Simulation summary

Ge3PO4F3 (R3) by DFT-r2SCAN => electron density of states mass 2.8 m_e, effective density of conduction states at 300 K 1.2e+20 per cm³, distance to the next conduction band 0.54 eV, hole mass 2.8 m_e, hole density of states mass 4.9 m_e, effective density of valence states at 300 K 2.7e+20 per cm³
lithium thallium manganese chloride LiTl3Mn2Cl8 (P-3m1) by r2SCAN+U+rVV10 => electron density of states mass 3.0 m_e, effective density of conduction states at 300 K 1.3e+20 per cm³, distance to the next conduction band of its spin 0.03 eV, hole mass 3.1 m_e, hole density of states mass 5.8 m_e, effective density of valence states at 300 K 3.5e+20 per cm³
InScTeO6 (P-31c) by DFT-r2SCAN => electron density of states mass 0.37 m_e, effective density of conduction states at 300 K 5.6e+18 per cm³, distance to the next conduction band 1.35 eV, hole mass 5.5 m_e, hole density of states mass 17 m_e, effective density of valence states at 300 K 1.8e+21 per cm³
BaH2Br4 (Fdd2) by r2SCAN+rVV10 => electron density of states mass 1.8 m_e, effective density of conduction states at 300 K 6.1e+19 per cm³, distance to the next conduction band 0.19 eV, hole mass 2.0 m_e, hole density of states mass 2.8 m_e, effective density of valence states at 300 K 1.2e+20 per cm³
sodium copper hafnium sulfide NaCuHfS3 (Cmcm) by DFT-r2SCAN => electron density of states mass 1.1 m_e, effective density of conduction states at 300 K 2.9e+19 per cm³, distance to the next conduction band 0.02 eV, hole mass 0.70 m_e, hole density of states mass 1.7 m_e, effective density of valence states at 300 K 5.5e+19 per cm³
moëloite (Pb6Sb6S17) by DFT-r2SCAN => electron density of states mass 0.52 m_e, effective density of conduction states at 300 K 9.3e+18 per cm³, distance to the next conduction band 0.00 eV, hole mass 5.1 m_e, hole density of states mass 4.2 m_e, effective density of valence states at 300 K 2.1e+20 per cm³
lithium manganese chromium fluoride Li2MnCrF6 (P1) by r2SCAN+U => electron density of states mass 11 m_e, effective density of conduction states at 300 K 9.1e+20 per cm³, distance to the next conduction band of its spin 0.55 eV, distance to the conduction bottom of the other spin 0.20 eV, hole mass 14 m_e, hole density of states mass 10 m_e
BaMg2As2 (Pnma) by r2SCAN+rVV10 => electron density of states mass 0.64 m_e, effective density of conduction states at 300 K 1.3e+19 per cm³, distance to the next conduction band 0.26 eV, hole mass 0.79 m_e, hole density of states mass 0.92 m_e, effective density of valence states at 300 K 2.2e+19 per cm³
Cd2SeO3F2 (Pnma) by DFT-r2SCAN => electron density of states mass 1.4 m_e, effective density of conduction states at 300 K 4.1e+19 per cm³, distance to the next conduction band 0.33 eV, hole mass 4.9 m_e, hole density of states mass 9.0 m_e, effective density of valence states at 300 K 6.8e+20 per cm³
VLi5O4F (Cc) by r2SCAN+U => electron density of states mass 3.7 m_e, effective density of conduction states at 300 K 1.8e+20 per cm³, distance to the next conduction band of its spin 0.00 eV, distance to the conduction bottom of the other spin 0.73 eV, hole mass 27 m_e, hole density of states mass 16 m_e
rubidium niobium selenide Rb2NbSe3 (P-1) by r2SCAN+rVV10 => electron density of states mass 2.6 m_e, effective density of conduction states at 300 K 1.1e+20 per cm³, distance to the next conduction band 0.29 eV, hole mass 5.5 m_e, hole density of states mass 7.9 m_e, effective density of valence states at 300 K 5.6e+20 per cm³
cesium bismuth bromide CsBi2Br7 (P-1) by r2SCAN+rVV10 => electron density of states mass 3.8 m_e, effective density of conduction states at 300 K 1.9e+20 per cm³, distance to the next conduction band 0.00 eV, hole mass 5.5 m_e, hole density of states mass 5.4 m_e, effective density of valence states at 300 K 3.1e+20 per cm³
Tl2CdInCl5 (Immm) by r2SCAN+rVV10 => electron density of states mass 0.98 m_e, effective density of conduction states at 300 K 2.4e+19 per cm³, distance to the next conduction band 0.65 eV, hole mass 0.87 m_e, hole density of states mass 2.3 m_e, effective density of valence states at 300 K 8.9e+19 per cm³
SrGaH5 (Pnma) by DFT-r2SCAN => electron density of states mass 1.0 m_e, effective density of conduction states at 300 K 2.5e+19 per cm³, distance to the next conduction band 0.09 eV, hole mass 4.4 m_e, hole density of states mass 9.6 m_e, effective density of valence states at 300 K 7.5e+20 per cm³
UICl2 (Cmcm) by r2SCAN+rVV10 => electron density of states mass 0.75 m_e, effective density of conduction states at 300 K 1.6e+19 per cm³, distance to the next conduction band of its spin 0.13 eV, distance to the conduction bottom of the other spin 0.48 eV, hole mass 5.3 m_e, hole density of states mass 4.4 m_e
cesium sodium yttrium antimonide Cs2NaYSb2 (Ibam) by r2SCAN+rVV10 => electron density of states mass 1.3 m_e, effective density of conduction states at 300 K 3.5e+19 per cm³, distance to the next conduction band 0.09 eV, hole mass 1.1 m_e, hole density of states mass 2.0 m_e, effective density of valence states at 300 K 7.1e+19 per cm³
C8H13NO3S (P21) by r2SCAN+rVV10 => electron density of states mass 1.3 m_e, effective density of conduction states at 300 K 3.8e+19 per cm³, distance to the next conduction band 0.36 eV, hole mass 21 m_e, hole density of states mass 14 m_e, effective density of valence states at 300 K 1.4e+21 per cm³
Ba3GdFe2O9 (P3m1) by r2SCAN+U => electron density of states mass 5.5 m_e, effective density of conduction states at 300 K 3.3e+20 per cm³, distance to the next conduction band of its spin 0.04 eV, distance to the conduction bottom of the other spin 0.20 eV, hole mass 2.7 m_e, hole density of states mass 5.6 m_e
cesium silver platinum bromide CsAgPtBr6 (P312) by r2SCAN+rVV10 => electron density of states mass 8.2 m_e, effective density of conduction states at 300 K 5.9e+20 per cm³, distance to the next conduction band 0.05 eV, hole mass 12 m_e, hole density of states mass 12 m_e, effective density of valence states at 300 K 9.9e+20 per cm³
sodium thallium fluoride Na3TlF6 (R-3) by DFT-r2SCAN => electron density of states mass 0.83 m_e, effective density of conduction states at 300 K 1.9e+19 per cm³, distance to the next conduction band 4.96 eV, hole mass 14 m_e, hole density of states mass 23 m_e, effective density of valence states at 300 K 2.8e+21 per cm³
SnMg2SiN4 (I-42m) by DFT-r2SCAN => electron density of states mass 0.26 m_e, effective density of conduction states at 300 K 3.3e+18 per cm³, distance to the next conduction band 1.01 eV, hole mass 1.5 m_e, hole density of states mass 4.3 m_e, effective density of valence states at 300 K 2.2e+20 per cm³
Gd2O3 (R-3c) by DFT-r2SCAN => electron density of states mass 0.63 m_e, effective density of conduction states at 300 K 1.2e+19 per cm³, distance to the next conduction band of its spin 0.46 eV, hole mass 3.2 m_e, hole density of states mass 11 m_e, effective density of valence states at 300 K 8.8e+20 per cm³
lithium scandium platinum silicide LiScPtSi (F-43m) by DFT-r2SCAN => electron density of states mass 7.2 m_e, effective density of conduction states at 300 K 4.9e+20 per cm³, distance to the next conduction band 0.57 eV, hole mass 0.36 m_e, hole density of states mass 2.2 m_e, effective density of valence states at 300 K 8.3e+19 per cm³
GaPSe3S (P1) by r2SCAN+rVV10 => electron density of states mass 0.73 m_e, effective density of conduction states at 300 K 1.6e+19 per cm³, distance to the next conduction band 0.90 eV, hole mass 0.76 m_e, hole density of states mass 0.73 m_e, effective density of valence states at 300 K 1.6e+19 per cm³
lithium barium holmium telluride LiBaHoTe3 (Cmcm) by r2SCAN+rVV10 => electron density of states mass 0.46 m_e, effective density of conduction states at 300 K 7.9e+18 per cm³, distance to the next conduction band 0.49 eV, hole mass 0.52 m_e, hole density of states mass 0.64 m_e, effective density of valence states at 300 K 1.3e+19 per cm³
MnPb3Br6Cl2 (C2/m) by r2SCAN+U+rVV10 => electron density of states mass 0.62 m_e, effective density of conduction states at 300 K 1.2e+19 per cm³, distance to the next conduction band of its spin 0.05 eV, hole mass 2.0 m_e, hole density of states mass 3.7 m_e, effective density of valence states at 300 K 1.8e+20 per cm³
thallium calcium cadmium chloride Tl2CaCdCl6 (P4mm) by r2SCAN+rVV10 => electron density of states mass 0.53 m_e, effective density of conduction states at 300 K 9.6e+18 per cm³, distance to the next conduction band 1.45 eV, hole mass 3.1 m_e, hole density of states mass 9.4 m_e, effective density of valence states at 300 K 7.2e+20 per cm³
CsS2O4 (P21/c) by DFT-r2SCAN => electron density of states mass 20 m_e, effective density of conduction states at 300 K 2.2e+21 per cm³, distance to the next conduction band 0.00 eV, hole mass 9.6 m_e, hole density of states mass 7.9 m_e, effective density of valence states at 300 K 5.6e+20 per cm³
CaAg5SbO6 (P-31c) by DFT-r2SCAN => electron density of states mass 0.42 m_e, effective density of conduction states at 300 K 6.9e+18 per cm³, distance to the next conduction band 1.01 eV, hole mass 1.5 m_e, hole density of states mass 2.2 m_e, effective density of valence states at 300 K 8.1e+19 per cm³
BaCoP2O8 (C2/m) by r2SCAN+U => electron density of states mass 6.8 m_e, effective density of conduction states at 300 K 4.5e+20 per cm³, distance to the next conduction band of its spin 0.59 eV, hole mass 2.3 m_e, hole density of states mass 2.9 m_e, effective density of valence states at 300 K 1.3e+20 per cm³
CuMgV2O7 (P2/c) by DFT-r2SCAN => electron density of states mass 7.9 m_e, effective density of conduction states at 300 K 5.6e+20 per cm³, distance to the next conduction band of its spin 0.15 eV, hole mass 40 m_e, hole density of states mass 16 m_e, effective density of valence states at 300 K 1.6e+21 per cm³
calcium actinium hydride CaAc2H8 (Immm) by DFT-r2SCAN => electron density of states mass 1.1 m_e, effective density of conduction states at 300 K 2.9e+19 per cm³, distance to the next conduction band 2.07 eV, hole mass 0.60 m_e, hole density of states mass 1.2 m_e, effective density of valence states at 300 K 3.3e+19 per cm³